{"compound": "gaseous butanethiol (BuSH)", "system": "C atom (bonded to 2 H and 2 C; the lower in binding energy of 2 such), isolated, in vacuum", "method": "HSE06 ΔSCF on r2SCAN+rVV10 geometries", "core-level C 1s binding energy (from the vacuum level, calibrated to one measured line) [eV]": 290.67, "core-level C 1s binding-energy shift (relative to C bonded to 4 H in gaseous CH4) [eV]": -0.17}